| formula | space group | system | theory | remark | work function [eV] |
|---|---|---|---|---|---|
| WV₃ | Fm3̄m | (110) slab, thickness t = 10.6 Å | DFT-HSE06 | - | 4.94 |
| Mn₂TaS₆ | - | point defect As_S (next to 2 Mn and 1 Ta) in a sheet, 1/18 substitution | DFT-r2SCAN | doubtful: the result may have an error that comes from the set-up or the analysis | 5.35 |